Calculated properties

Compound & Symmetry & Case & Method & Remark & Result \\
\hline
amorphous In-Zn mixed oxide with a molar In-to-Zn ratio of 5:1 & - & O atom (bonded to 3 In and 1 Zn; 3.86 Å from the defect) at an O vacancy (charge +2; the missing O was bonded to 4 In; nearest metals In at 2.3 Å, In at 2.7 Å, In at 2.7 Å, In at 2.8 Å and In at 3.4 Å) & r2SCAN & such values missed their lab check; a learned potential made the glass & C_Q(¹⁷O) 2.53 MHz; asymmetry parameter of the nuclear quadrupole interaction 0.41 \\
α-Al2O3 & R-3c & Ge on Al's site next to N on O's site, charge +1, spin 1/2, about C1 symmetry, nucleus: Al with 5 O at 1.82 to 2.01 Å and 1 N at 2.10 Å, 2.1 Å from the atom with the most spin & HSE06 & the isotropic part lacks core polarization & isotropic hyperfine parameter a for ²⁷Al 0.25 MHz; ²⁷Al anisotropic hyperfine constant b (A∥ = a + 2b) 3.75 MHz \\
wurtzite Zn0.67Mg0.33O with Ca on 16.7% of the cation sites & - & stress-free, one quasi-random Zn24Mg16Ca8O48 cell & HSE06 on r2SCAN+rVV10 geometries & this method missed its lab check & calculated electronic band gap (counting any defect levels) 3.67 eV \\
transition state of the first step in aqueous-phase Al-N cleavage of the AlN model compound Al(OH)F(H$_2$O)-NHAl(OH)$_2$(H$_2$O) by HF plus H$_3$O⁺ & - & 3 further explicit waters, etchant at 1 mol/L, its parts already together, a path on which the metal first binds the new group; at this point: Al-F forms & ωB97M-V/SMD//B3LYP-D4 & - & WBI of the Al–N bond to the leaving group 0.47; partial charge on the central Al from IAO population analysis 1.54 e; IAO partial charge of the leaving nitrogen atom -1.04 e; Wiberg bond index (WBI) for the incipient Al–F bond 0.09 \\